m-zirconium oxide, nearest-neighbor Ge$_\text{Zr}$–Ge$_\text{Zr}$ pair, charge +1, spin 1/2, about Ci symmetry, nucleus: Zr with 7 O at 2.05 to 2.30 Å, 4.52 Å from the atom with the most spin, mean of 2 alike
functional: DD-PBE0 on HSE06 geometries
⁹¹Zr nuclear quadrupole coupling constant (NQCC): -26.8 MHz
atomic spin population (Voronoi partitioning): 0.000 electrons